First-principles data

PBEsol on HSE06 geometries predicts that the H interstitial paired with an O-site vacancy in α-quartz silicon(IV) oxide (charge 0, spin 1/2, about C1 symmetry, nucleus: O with 2 Si at 1.62 to 1.63 Å, 1.63 Å from the atom with the most spin) (remark: this charge is never the stable one) has a ¹⁷O isotropic hyperfine coupling constant of -54.2 MHz, a ¹⁷O dipolar hyperfine coupling T (A∥ = a$_{iso}$ + 2T) of -11.1 MHz, an e²qQ/h for ¹⁷O of -4.52 MHz and a spin density integrated over the atom's Voronoi cell of 0.071 electrons.